DFT results

crystal  case  method  remark  EB(Al 2p3/2) − EB(Al 2p3/2, Al bonded to 3 C in gaseous AlMe3) [eV]
amorphous Al2O3 with 7.2 OH per nm²  Al atom (bonded to 3 C, and to O of the surface) of intact adsorbed AlMe3, coverage 0.90 per nm²  PBEsol ΔSCF on r2SCAN+rVV10 geometries  not checked against measurements; one small patch, and a learned potential made the glass; the surface is metastable, as it has a lower form; at best metastable, as a reacted form is lower; a bond of the surface opens  -2.41